DFT results

HfZrN2 (P63/mmc) was studied in r2SCAN meta-GGA, where its average Bader volume per Hf atom equals 10.5 Å³, its average Bader volume per Zr atom equals 13.1 Å³ and its average Bader volume per N atom equals 12.0 Å³.
orthorhombic rubidium sodium iodide Rb$_2$NaI$_3$ (Immm) was studied in r²SCAN+rVV10, where its nearest-neighbour bond length d(Na–I) equals 3.27 Å and its nearest-neighbour bond length d(Rb–I) equals 3.56 Å.
Cs2KFeF6 (Fm-3m) was studied in r²SCAN+U, where its onset of opposite-spin states below the top of the valence band equals 0.91 eV and its energy of the other spin channel's band edge above the conduction band minimum equals 2.84 eV.
Within r2SCAN meta-GGA, orthorhombic aluminum tantalum oxide AlTaO$_4$ (Cmmm) is found to have a c-axis electron effective mass of 0.44 m0, a conduction-band effective mass along b of 1.8 m0 and an effective mass of electrons along the crystallographic a axis of 3.4 m0.
orthorhombic beryllium indium fluoride BeInF$_3$ (Pnma) was studied in r2SCAN meta-GGA, where its In 5s electron count per atom (filled states) equals 1.7, its DOS-weighted average of E − E$_{VBM}$ over occupied In 5s states equals -1.69 eV, its In 5p electron count per atom (filled states) equals 0.5, its DOS-weighted average of E − E$_{VBM}$ over occupied In 5p states equals -4.20 eV, its F 2p electron count per atom (filled states) equals 5.6 and its DOS-weighted average of E − E$_{VBM}$ over occupied F 2p states equals -4.64 eV.
Within r²SCAN+rVV10, cubic rubidium copper scandium bromide Rb$_2$CuScBr$_6$ (Fm$\bar{3}$m) is found to have a highest NQR transition frequency for Br of 67.8 MHz.
Sc2FePtC (P4/mmm) was studied in r2SCAN meta-GGA, where its optical dielectric constant (real part, 633 nm) equals 2.5 and its ε$_2$ at 633 nm equals 14.
Within r²SCAN+U, trigonal sodium thallium neptunium chloride NaTlNpCl$_6$ (P$\bar{3}$1c) is found to have a calculated VBM–CBM gap of 2.3 eV.
triclinic MgPd$_7$Pt$_4$ intermetallic (P$\bar{1}$) was studied in r2SCAN meta-GGA, where its palladium 4d density of states at the Fermi energy per eV per palladium atom equals 1.35 and its platinum 5d density of states at the Fermi energy per eV per platinum atom equals 1.86.
rhombohedral Cl$_3$I$_3$KNb (R3m) was studied in HSE06 hybrid DFT, where its calculated VBM–CBM gap equals 1.4 eV.
trigonal zinc carbide ZnC (P$\bar{3}$m1) was studied in r²SCAN+rVV10, where its NN C–C separation equals 1.43 Å and its NN Zn–Zn separation equals 2.48 Å.
Li2PuAsN (No. 140) was studied in r2SCAN meta-GGA, where its average Bader volume per Li atom equals 3.5 Å³, its average Bader volume per Pu atom equals 19.6 Å³, its average Bader volume per As atom equals 34.0 Å³ and its average Bader volume per N atom equals 17.7 Å³.
Within r²SCAN+rVV10, orthorhombic magnesium cadmium zinc selenide Mg$_2$CdZn$_2$Se$_5$ (Imm2) is found to have a hole effective mass along the a axis of 0.25 m0, a m$_h$* along c of 1.1 m0 and an effective hole mass parallel to b of 49 m0.
Rb2CaNpTe4 (P2/m) was studied in r²SCAN+rVV10, where its DOS-weighted average of E − E$_{VBM}$ over occupied Te 5s states equals -9.92 eV, its Te 5p electron count per atom (filled states) equals 4.9 and its DOS-weighted average of E − E$_{VBM}$ over occupied Te 5p states equals -1.50 eV.
Within r2SCAN meta-GGA, Ba4ZnNb3O12 (Im-3m) is found to have an unscreened Drude plasma energy of 1.60 eV, a lowest plasmon frequency of 0.76 eV, a transparency window width above the plasmon energy of 0.47 eV, a solar absorptance at zero transmittance of 84 %, a visible light transmission (VLT) through a 10 nm film of 95 % and a mean ε2 over 800–2500 nm (interband only, no Drude term) of 0.49.
Within r2SCAN meta-GGA, LaOsSi3 (I4mm) is found to have a nearest-neighbour bond length d(Os–Si) of 2.36 Å and a nearest-neighbour bond length d(La–Si) of 3.13 Å.
Within r2SCAN meta-GGA, YAg2F6 (C2/m) is found to have an out-of-plane hole effective mass (⊥ ab) of 4.1 m0, a hole effective mass along the a axis of 6.5 m0 and an effective hole mass parallel to b of 16 m0.
Within r²SCAN+rVV10, orthorhombic C$_8$H$_4$N$_4$O$_2$Pb (C222$_1$) is found to have an average QTAIM charge of Pb of 1.44 e, an average QTAIM charge of C of 0.32 e, an average QTAIM charge of O of -1.26 e, an average QTAIM charge of N of -0.46 e and an average QTAIM charge of H of 0.09 e.
ScHf2Ru4Al (R-3m) was studied in r2SCAN meta-GGA, where its density of states at the Fermi energy including spin-orbit interaction equals 0.47 per eV per atom and its cohesive energy E$_c$ including the spin-orbit interaction equals 6.28 eV/atom.
Within r2SCAN meta-GGA, trigonal ScMg$_3$Co$_8$ intermetallic (P3m1) is found to have an ω$_p$ of 4.43 eV, a Fermi velocity v$_F$ (rms) of 3.71 ×10⁵ m/s, a ρ$_{0λ}$ product of 11.5 ×10⁻¹⁶ Ω m², a minimum plasma frequency of 4.15 eV, a largest intraband plasma frequency of 4.56 eV and an electrical resistivity times electron mean free path (ρ·λ) for transport along the best axis of 10.6 ×10⁻¹⁶ Ω m².
hexagonal N$_2$SSbSc$_4$ (P$\bar{6}$m2) was studied in r2SCAN meta-GGA, where its interband part of Im ε(ω) at a photon energy of 0.5 eV equals 19, its interband part of Im ε(ω) at a photon energy of 0.75 eV equals 39, its interband part of Im ε(ω) at a photon energy of 1 eV equals 47, its interband part of Im ε(ω) at a photon energy of 1.25 eV equals 22, its interband part of Im ε(ω) at a photon energy of 1.5 eV equals 13 and its interband part of Im ε(ω) at a photon energy of 2 eV equals 7.8.
orthorhombic hafnium iridium silicide Hf$_3$Ir$_2$Si$_3$ (Cmcm) was studied in r2SCAN meta-GGA, where its interband part of Im ε(ω) at a photon energy of 0.5 eV equals 40, its interband part of Im ε(ω) at a photon energy of 0.75 eV equals 25, its interband part of Im ε(ω) at a photon energy of 1 eV equals 16, its interband part of Im ε(ω) at a photon energy of 1.25 eV equals 18, its interband part of Im ε(ω) at a photon energy of 1.5 eV equals 16 and its interband part of Im ε(ω) at a photon energy of 2 eV equals 17.
rhombohedral Ta$_3$NbFe$_8$ intermetallic (R3m) was studied in r2SCAN meta-GGA, where its average Bader volume per Ta atom equals 15.4 Å³, its average Bader volume per Nb atom equals 14.7 Å³ and its average Bader volume per Fe atom equals 12.6 Å³.
Within r2SCAN meta-GGA, orthorhombic Ge$_8$Na$_{15}$PSn (Cmcm) is found to have a c-axis electron effective mass of 0.10 m0, an effective mass of electrons along the crystallographic a axis of 0.14 m0 and a conduction-band effective mass along b of 0.46 m0.
Within r2SCAN meta-GGA, VMoCoPt (Pmmm) is found to have an average QTAIM charge of V of 1.08 e, an average QTAIM charge of Mo of 0.47 e, an average QTAIM charge of Co of -0.16 e and an average QTAIM charge of Pt of -1.39 e.
trigonal CaAu$_2$ZnAl$_2$ intermetallic (P$\bar{3}$m1) was studied in r2SCAN meta-GGA, where its CIELAB lightness L* equals 84, its CIELAB a* equals -2, its b* equals 3 and its chroma C* equals 4.
Within r2SCAN meta-GGA, hexagonal AcHSe (P6$_3$/mmc) is found to have an average QTAIM charge of Ac of 2.01 e, an average QTAIM charge of H of -0.67 e and an average QTAIM charge of Se of -1.34 e.
Within r2SCAN meta-GGA, Ni3CrSe4 (P-43m) is found to have an ω$_p$ of 1.59 eV, a Fermi velocity v$_F$ (rms) of 1.62 ×10⁵ m/s and a ρ$_{0λ}$ product of 34.7 ×10⁻¹⁶ Ω m².
monoclinic cesium potassium silver arsenide Cs$_3$KAg$_2$As$_2$ (Pm) was studied in HSE06 hybrid DFT, where its calculated VBM–CBM gap equals 1.6 eV.
Ni2RhPt (I-4m2) was studied in r2SCAN meta-GGA, where its Fermi-level density of states equals 0.89 per eV per atom.
Within r²SCAN+rVV10, La2Te5O13 (P-1) is found to have a ΔE$_f$ of -1.9 eV/atom.
Cs3Sc3NpS8 (R-3m) was studied in r²SCAN+rVV10, where its average QTAIM charge of Cs equals 0.80 e, its average QTAIM charge of Sc equals 1.89 e, its average QTAIM charge of Np equals 2.03 e and its average QTAIM charge of S equals -1.26 e.